Simulation summary

r2SCAN+U predicts that Fe1 O8 S2 (space group P1) has a Fe 3d orbital occupancy per atom of 5.6, an occupied Fe 3d band center relative to the valence band maximum of -6.20 eV, a S 3p orbital occupancy per atom of 1.2, an occupied S 3p band center relative to the valence band maximum of -6.24 eV, an O 2p orbital occupancy per atom of 4.8 and an occupied O 2p band center relative to the valence band maximum of -3.17 eV.
hybrid DFT (HSE06) predicts that Dy3 S8 Tl4 Y1 (space group R-3m) (remark: 4f levels left out) has a calculated E_gap of 2.05 eV.